Ta substituting for Ti in Pb3ZrTi2O9 (Cmm2) (1 in 4) was studied in DFT (PBEsol) (remark: doubtful: it includes the strain energy of another functional's geometry), where its substitution energy equals 1.0 eV.
Sulfur replacing carbon in rhombohedral ScTaC2 (R-3m, rhombohedral) (1/14 substitution) was studied in DFT (PBE) (remark: doubtful: it includes the strain energy of another functional's geometry), where its substitution energy equals -0.9 eV.
B substituting for Si (next to 4 Si) in SnSi3 (P-3m1) (1 in 24) was studied in DFT (PBE) (remark: doubtful: it includes the strain energy of another functional's geometry), where its substitution energy equals 0.9 eV.
Within PBE+D3(BJ), Li substituting for Na in Na2O (Fm-3m) (1 in 32) is found to have a substitution energy of -0.4 eV.
Within DFT (PBE), tin replacing niobium in orthorhombic KNaTaNbO6 (Pmmm, orthorhombic) (1/4 substitution) (remark: doubtful: it includes the strain energy of another functional's geometry) is found to have a substitution energy of 6.1 eV.
Cd substituting for Mg in MgGa3 (P63/mmc) (1 in 6) was studied in AM05 (remark: doubtful: it includes the strain energy of another functional's geometry), where its substitution energy equals 0.6 eV.
Within DFT (PBEsol), lead replacing indium in tetragonal KInTe2 (I4/mcm, tetragonal) (1/8 substitution) is found to have a substitution energy of 0.8 eV.
P substituting for S in lautite (CuAsS) (Pnma) (1 in 8) was studied in r2SCAN meta-GGA, where its substitution energy equals 0.7 eV.
Se substituting for N (site 3 of 4) in GeSi2N4 (P21/m) (1 in 16) was studied in DFT-LDA (remark: doubtful: it includes the strain energy of another functional's geometry), where its substitution energy equals 4.9 eV.
Within PBE+D3(BJ), Cd substituting for Sb (next to 2 Se and 4 Te) in BiSb3Se3Te3 (P1) (1 in 9) (remark: doubtful) is found to have a substitution energy of -0.2 eV.
Within PET-OMat-S (machine-learned potential), Cu substituting for Zn in CdZnS2 (R3m) (1 in 7) is found to have a substitution energy of 1.5 eV.
Within SevenNet-l3i5 (machine-learned potential), In substituting for Cd in CsCdBr3 (P63/mmc) (1 in 6) is found to have a substitution energy of 0.1 eV.
Within DFT (PBEsol), tin replacing antimony (next to 4 Al) in monoclinic GaAl3PSb2As (Pm, monoclinic) (1/8 substitution) is found to have a substitution energy of 1.1 eV.
Within DFT (PBE), silicon replacing aluminum (site 4 of 5) in trigonal WMoAl10 (P312, trigonal) (1/30 substitution) is found to have a substitution energy of 0.5 eV.
Within RPBE, germanium replacing nitrogen (site 2 of 6) in monoclinic InScN2 (Cm, monoclinic) (1/18 substitution) (remark: doubtful: it includes the strain energy of another functional's geometry) is found to have a substitution energy of 3.6 eV.
Cadmium replacing zinc (site 6 of 6) in trigonal Zn3S2Se (P3m1, trigonal) (1/18 substitution) was studied in DFT-LDA (remark: doubtful: it includes the strain energy of another functional's geometry), where its substitution energy equals 0.6 eV.
Within MACE-MPA-0 (machine-learned potential), O substituting for N (site 2 of 3) in B4N3P (Cm) (1 in 12) is found to have a substitution energy of -1.5 eV.
Within PET-MAD-S 1.6 (machine-learned potential), sulfur replacing selenium (6-fold site) in a sheet of LiSbSe2 (1/16 substitution) is found to have a substitution energy of -0.2 eV.
Arsenic replacing tellurium (site 1 of 4) in trigonal WSTe (P3m1, trigonal) (1/12 substitution) was studied in PBE+D3(BJ), where its substitution energy equals 0.3 eV.
Within DFT (PBEsol), oxygen replacing nitrogen (4-fold site) in monoclinic AlBN2 (Pm, monoclinic) (1/16 substitution) is found to have a substitution energy of -1.2 eV.
Within DFT (PBEsol), gallium replacing aluminum in fluorite-type platinum dialuminide (Fm-3m, cubic) (1/16 substitution) is found to have a substitution energy of 0.4 eV.
Within r2SCAN meta-GGA, oxygen replacing nitrogen (site 2 of 4) in orthorhombic Hf3Nb5N8 (Pmm2, orthorhombic) (1/16 substitution) (remark: doubtful: it includes the strain energy of another functional's geometry) is found to have a substitution energy of -1.3 eV.
Within optB88-vdW, zinc replacing gallium (site 1 of 2) in trigonal InGaSe2 (P3m1, trigonal) (1/8 substitution) (remark: doubtful: it includes the strain energy of another functional's geometry) is found to have a substitution energy of 0.6 eV.
Within DFT-LDA, As substituting for Si in Ge2Si (P21/m) (1 in 8) (remark: doubtful) is found to have a substitution energy of 0.4 eV.
Tellurium replacing sulfur in hexagonal NbPbS2 (P63/mmc, hexagonal) (1/16 substitution) was studied in r2SCAN meta-GGA, where its substitution energy equals 1.6 eV.
Within r2SCAN+rVV10+SOC, phosphorus replacing selenium (site 1 of 4) in trigonal WSSe (P3m1, trigonal) (1/12 substitution) (remark: doubtful: it includes the strain energy of another functional's geometry) is found to have a substitution energy of 1.2 eV.
Yttrium replacing hafnium in orthorhombic HfSnO4 (Cmmm, orthorhombic) (-0.8% biaxial strain in the (010) plane ({110} in the parent tetragonal cell), 1/4 doping) was studied in MACE-MPA-0+D3(BJ) (machine-learned potential), where its substitution energy equals 2.7 eV.
Within r2SCAN meta-GGA, mercury replacing platinum in cubic PtAsCu6 (Fm-3m, cubic) (1/4 substitution) (remark: doubtful) is found to have a substitution energy of 1.5 eV.
Within r2SCAN meta-GGA, nickel replacing copper in tetragonal CuBiOTe (P4/nmm, tetragonal) (1/8 substitution) (remark: doubtful: it includes the strain energy of another functional's geometry) is found to have a substitution energy of 0.4 eV.
Within DFT (PBEsol), iodine replacing selenium (site 1 of 2) in trigonal Cd3SeTe2 (P3m1, trigonal) (1/6 substitution) is found to have a substitution energy of 0.6 eV.
Within PET-OMAD-S (machine-learned potential), tin replacing aluminum in rhombohedral nickel monoaluminide (R-3m, rhombohedral) (1/16 substitution) is found to have a substitution energy of 1.1 eV.
Bismuth replacing niobium (next to 2 C and 4 N) in monoclinic Hf2Nb2CN3 (Pm, monoclinic) (1/8 substitution) was studied in PET-OMat-S (machine-learned potential), where its substitution energy equals 6.0 eV.